First-principles data

At the HSE06 (partly with r2SCAN force constants) + T-matrix and Boltzmann transport level, P on O's site in bixbyite In2O3 (space group Ia-3) (charge +3, P relaxed off the site, like an interstitial beside a vacancy, no free-carrier scattering, 1e20 defects/cm³) (remark: the same calculation in r2SCAN missed its lab check on dopants that give free carriers; the defect's scattering is probably a little low) shows a mean defect-induced phonon scattering rate at 0.5 THz of 0.30 ns⁻¹, a mean defect-induced phonon scattering rate at 1 THz of 5.8 ns⁻¹, a mean defect-induced phonon scattering rate at 1.5 THz of 52 ns⁻¹, a mean defect-induced phonon scattering rate at 2 THz of 210 ns⁻¹, a mean defect-induced phonon scattering rate at 3 THz of 180 ns⁻¹ and a mean defect-induced phonon scattering rate at 4 THz of 170 ns⁻¹. According to r2SCAN + T-matrix and Boltzmann transport, substitutional Re on the Si site (Re$_{Si}$) in 3C-carborundum (space group F-43m) (charge state +1, 2 unpaired electrons, free-carrier scattering neglected, defect concentration 1 × 10²⁰ cm⁻³) (remark: this method missed its lab check on dopants that give free carriers; the defect's scattering is probably a little low; leaves out scattering by the defect's spin or reorientation) has a mean defect-induced phonon scattering rate at 2 THz of 4.0 ns⁻¹, a mean defect-induced phonon scattering rate at 3 THz of 83 ns⁻¹, a mean defect-induced phonon scattering rate at 4 THz of 820 ns⁻¹, a mean defect-induced phonon scattering rate at 6 THz of 85 ns⁻¹, a mean defect-induced phonon scattering rate at 8 THz of 72 ns⁻¹ and a mean defect-induced phonon scattering rate at 12 THz of 78 ns⁻¹. At the HSE06 (partly with r2SCAN force constants) + T-matrix and Boltzmann transport level, substitutional Sb on the Zn site (Sb$_{Zn}$) in zincite (zinc monoxide) (net charge +2, 1 unpaired e⁻, 1E20 defects/cc, free-carrier scattering omitted) (remark: the same calculation in r2SCAN missed its lab check on dopants that give free carriers; the defect's scattering is probably a little low; leaves out scattering by the defect's spin or reorientation; the longest shear waves are probably too slow) shows a mean defect-induced phonon scattering rate at 0.5 THz of 2.3 ns⁻¹ and a mean defect-induced phonon scattering rate at 1 THz of 71 ns⁻¹. At the PBEsol (partly with r2SCAN force constants) + T-matrix and Boltzmann transport level, a P interstitial (P$_{i}$) in B3 aluminium arsenide (net charge -1 per defect, number density 1 x 10^20/cm^3, scattering by free charge carriers excluded) (remark: the same calculation in r2SCAN missed its lab check on dopants that give free carriers; the defect's scattering is probably a little low; from a small supercell, whose images affect the defect strongly) shows a mean defect-induced phonon scattering rate at 0.5 THz of 0.11 ns⁻¹, a mean defect-induced phonon scattering rate at 1 THz of 2.8 ns⁻¹, a mean defect-induced phonon scattering rate at 1.5 THz of 38 ns⁻¹, a mean defect-induced phonon scattering rate at 2 THz of 120 ns⁻¹, a mean defect-induced phonon scattering rate at 3 THz of 85 ns⁻¹ and a mean defect-induced phonon scattering rate at 4 THz of 74 ns⁻¹. According to HSE06 (partly with r2SCAN force constants) + T-matrix and Boltzmann transport, interstitial Mo in cubic BAs (space group F-43m) (neutral, 1e20 defects/cm³) (remark: the same calculation in r2SCAN missed its lab check; from a small supercell, whose images affect the defect strongly) has a mean defect-induced phonon scattering rate at 1.5 THz of 2.3 ns⁻¹, a mean defect-induced phonon scattering rate at 2 THz of 11 ns⁻¹, a mean defect-induced phonon scattering rate at 3 THz of 330 ns⁻¹, a mean defect-induced phonon scattering rate at 4 THz of 170 ns⁻¹, a mean defect-induced phonon scattering rate at 6 THz of 140 ns⁻¹ and a mean defect-induced phonon scattering rate at 8 THz of 130 ns⁻¹. According to PBEsol (partly with r2SCAN force constants) + T-matrix and Boltzmann transport, W on Ge's site in rutile GeO2 (space group P42/mnm) (charge +1, 1 unpaired electron, no free-carrier scattering, 1e20 defects/cm³) (remark: the same calculation in r2SCAN missed its lab check on dopants that give free carriers; the defect's scattering is probably a little low; leaves out scattering by the defect's spin or reorientation) has a mean defect-induced phonon scattering rate at 1.5 THz of 0.79 ns⁻¹, a mean defect-induced phonon scattering rate at 2 THz of 3.1 ns⁻¹, a mean defect-induced phonon scattering rate at 3 THz of 50 ns⁻¹, a mean defect-induced phonon scattering rate at 4 THz of 120 ns⁻¹, a mean defect-induced phonon scattering rate at 6 THz of 56 ns⁻¹ and a mean defect-induced phonon scattering rate at 8 THz of 36 ns⁻¹. According to HSE06 (partly with r2SCAN force constants) + T-matrix and Boltzmann transport, Hf on Si's site in β-Si3N4 (space group P63/m) (charge -2, no free-carrier scattering, 1e20 defects/cm³) (remark: the same calculation in r2SCAN missed its lab check on dopants that give free carriers; the defect's scattering is probably a little low; this method makes the pure crystal's conductivity far too high) has a mean defect-induced phonon scattering rate at 2 THz of 11 ns⁻¹, a mean defect-induced phonon scattering rate at 3 THz of 370 ns⁻¹, a mean defect-induced phonon scattering rate at 4 THz of 380 ns⁻¹, a mean defect-induced phonon scattering rate at 6 THz of 260 ns⁻¹, a mean defect-induced phonon scattering rate at 8 THz of 220 ns⁻¹ and a mean defect-induced phonon scattering rate at 12 THz of 210 ns⁻¹. At the r2SCAN + T-matrix and Boltzmann transport level, a Cu interstitial (Cu$_{i}$) in aluminium antimonide (space group F-43m) (net charge +1 per defect, number density 1 x 10^20/cm^3, scattering by free charge carriers excluded) (remark: this method missed its lab check on dopants that give free carriers; the defect's scattering is probably a little low) shows a mean defect-induced phonon scattering rate at 0.5 THz of 0.030 ns⁻¹, a mean defect-induced phonon scattering rate at 1 THz of 0.81 ns⁻¹, a mean defect-induced phonon scattering rate at 1.5 THz of 28 ns⁻¹, a mean defect-induced phonon scattering rate at 2 THz of 31 ns⁻¹ and a mean defect-induced phonon scattering rate at 3 THz of 45 ns⁻¹. According to HSE06 (partly with r2SCAN force constants) + T-matrix and Boltzmann transport, a B interstitial (B$_{i}$) in diamond-cubic germanium (net charge -1 per defect, number density 1 x 10^20/cm^3, scattering by free charge carriers excluded) (remark: the same calculation in r2SCAN missed its lab check on dopants that give free carriers; rough, as its electronic state depends on the k-points) has a mean defect-induced phonon scattering rate at 0.5 THz of 0.14 ns⁻¹, a mean defect-induced phonon scattering rate at 1 THz of 3.6 ns⁻¹, a mean defect-induced phonon scattering rate at 1.5 THz of 64 ns⁻¹, a mean defect-induced phonon scattering rate at 2 THz of 110 ns⁻¹, a mean defect-induced phonon scattering rate at 3 THz of 81 ns⁻¹ and a mean defect-induced phonon scattering rate at 4 THz of 69 ns⁻¹. At the r2SCAN + T-matrix and Boltzmann transport level, a Ti interstitial (Ti$_{i}$) in wurtzite aluminium nitride (space group P6$_3$mc) (charge state +2, 2 unpaired electrons, free-carrier scattering neglected, defect concentration 1 × 10²⁰ cm⁻³) (remark: this method missed its lab check on dopants that give free carriers; the defect's scattering is probably a little low; leaves out scattering by the defect's spin or reorientation) shows a mean defect-induced phonon scattering rate at 2 THz of 0.79 ns⁻¹, a mean defect-induced phonon scattering rate at 3 THz of 6.1 ns⁻¹, a mean defect-induced phonon scattering rate at 4 THz of 62 ns⁻¹, a mean defect-induced phonon scattering rate at 6 THz of 86 ns⁻¹, a mean defect-induced phonon scattering rate at 8 THz of 170 ns⁻¹ and a mean defect-induced phonon scattering rate at 12 THz of 220 ns⁻¹. At the HSE06 (partly with r2SCAN force constants) + T-matrix and Boltzmann transport level, substitutional Ru on the Al site (Ru$_{Al}$) in B3 aluminum monophosphide (net charge +1 per defect, number density 1 x 10^20/cm^3, scattering by free charge carriers excluded) (remark: the same calculation in r2SCAN missed its lab check on dopants that give free carriers; the defect's scattering is probably a little low) shows a mean defect-induced phonon scattering rate at 1 THz of 0.28 ns⁻¹, a mean defect-induced phonon scattering rate at 1.5 THz of 1.7 ns⁻¹, a mean defect-induced phonon scattering rate at 2 THz of 8.5 ns⁻¹, a mean defect-induced phonon scattering rate at 3 THz of 150 ns⁻¹, a mean defect-induced phonon scattering rate at 4 THz of 84 ns⁻¹ and a mean defect-induced phonon scattering rate at 6 THz of 61 ns⁻¹. According to r2SCAN + T-matrix and Boltzmann transport, a B interstitial (B$_{i}$) in zinc-blende indium monoarsenide (space group F-43m) (net charge +1 per defect, number density 1 x 10^20/cm^3, scattering by free charge carriers excluded) (remark: this method missed its lab check on dopants that give free carriers; the defect's scattering is probably a little low; the host's gap nearly or wholly closes in this functional) has a mean defect-induced phonon scattering rate at 0.5 THz of 0.31 ns⁻¹, a mean defect-induced phonon scattering rate at 1 THz of 56 ns⁻¹, a mean defect-induced phonon scattering rate at 1.5 THz of 48 ns⁻¹ and a mean defect-induced phonon scattering rate at 2 THz of 44 ns⁻¹.